Computed values

With DFT-PBEsol, we obtain for NaLi2Zr3Rh3Sn3 (space group Imm2) (remark: without LO-TO splitting) a highest zone-center phonon of 397 cm⁻¹.
Calculations on Ag3SO4F (space group P-43m) (-3% uniaxial strain along [110], other dimensions held) with SevenNet-l3i5 (machine-learned potential) (remark: without LO-TO splitting) yield a highest zone-center phonon of 970 cm⁻¹.
Calculations on V2CoC (vanadium cobalt carbide) (space group R3m) (on the lattice of V2IrC) with PET-OMat-S (machine-learned potential) (remark: without LO-TO splitting) yield a highest zone-center phonon of 684 cm⁻¹.
With rVV10, we obtain for AgAuS2 (silver gold sulfide) (space group C2/m) (+2% uniaxial strain along [100], other dimensions held) (remark: without LO-TO splitting) a highest zone-center phonon of 303 cm⁻¹.
Calculations on delta-tungsten mononitride (+3.6% shear strain between [1-100] and [11-20]) with DFT-r2SCAN (remark: without LO-TO splitting) yield a highest zone-center phonon of 478 cm⁻¹.
Calculations on AgF (silver monofluoride) (space group P63/mmc) (-1.2% biaxial strain in the (0001) plane) with DFT-PBEsol (remark: without LO-TO splitting) yield a highest zone-center phonon of 334 cm⁻¹.
With PET-MAD-S 1.6 (machine-learned potential), we obtain for YScSe2 (yttrium scandium selenide) (space group R-3m) (remark: without LO-TO splitting) a highest zone-center phonon of 230 cm⁻¹.
Calculations on In2Se (diindium selenide) (space group P-3m1) (-1% biaxial strain in the (11-20) plane) with DFT-HSE06 (remark: without LO-TO splitting) yield a highest zone-center phonon of 121 cm⁻¹.
With DFT-PBEsol, we obtain for ordered CdS0.625Te0.375 (space group P3m1) (remark: without LO-TO splitting) a highest zone-center phonon of 286 cm⁻¹.
Calculations on intermetallic Sr2PdPt (space group R3m) with HSE12 (remark: without LO-TO splitting) yield a highest zone-center phonon of 175 cm⁻¹.
With DFT-r2SCAN, we obtain for Cd3Hg3S2Se4 (space group P-3m1) (on the lattice of Cd3Sn3S2Se4) (remark: without LO-TO splitting) a highest zone-center phonon of 230 cm⁻¹.
With DFT-HSE06, we obtain for pyrite-type zinc dioxide (+2% biaxial strain in the (001) plane) (remark: without LO-TO splitting) a highest zone-center phonon of 961 cm⁻¹.
Calculations on Cu2ZnSnSe3Te (space group Cm) with PET-MAD-S 1.6 (machine-learned potential) (remark: without LO-TO splitting) yield a highest zone-center phonon of 211 cm⁻¹.
With rev-vdW-DF2, we obtain for YGaSe3 (yttrium gallium selenide) (space group P3m1) (remark: without LO-TO splitting) a highest zone-center phonon of 277 cm⁻¹.
With DFT (LDA), we obtain for intermetallic Ru2NiAl3 (space group P-3m1) (remark: without LO-TO splitting) a highest zone-center phonon of 372 cm⁻¹.
Calculations on SrZnOTe (space group P63mc) with PET-OMAD-S (machine-learned potential) (remark: without LO-TO splitting) yield a highest zone-center phonon of 557 cm⁻¹.
Calculations on MoTiSe2Te2 (space group P2/m) (on the lattice of HfTiSe2Te2) with rVV10 (remark: without LO-TO splitting) yield a highest zone-center phonon of 233 cm⁻¹.
With DFT-r2SCAN, we obtain for ordered Zn0.2Hg0.8Se (space group I-4) (remark: without LO-TO splitting) a highest zone-center phonon of 199 cm⁻¹.
With DFT-PBEsol, we obtain for Ga4N3P (space group P-43m) (remark: without LO-TO splitting) a highest zone-center phonon of 553 cm⁻¹.
Calculations on Pb4MgSe5 (lead magnesium selenide) (space group R-3m) with PET-OMAD-S (machine-learned potential) (remark: without LO-TO splitting) yield a highest zone-center phonon of 229 cm⁻¹.
Calculations on MgNi2In (space group P4/mmm) with PET-OMat-S (machine-learned potential) (remark: without LO-TO splitting) yield a highest zone-center phonon of 290 cm⁻¹.
With DFT-PBEsol, we obtain for CaP3 (calcium triphosphide) (space group C2/m) (remark: without LO-TO splitting) a highest zone-center phonon of 453 cm⁻¹.
Calculations on Ti4TaAg3 (space group P4/mmm) with EAM (force field) (remark: without LO-TO splitting) yield a highest zone-center phonon of 227 cm⁻¹.
With PET-MAD-S 1.6 (machine-learned potential), we obtain for ZnSiAs2 (zinc silicon diarsenide) (space group R3m) (remark: without LO-TO splitting) a highest zone-center phonon of 451 cm⁻¹.